Computed values

At the r²SCAN level, beta-magnesium molybdate shows a nearest-neighbour Mo–O distance of 1.74 Å and a nearest-neighbour Mg–O distance of 2.03 Å.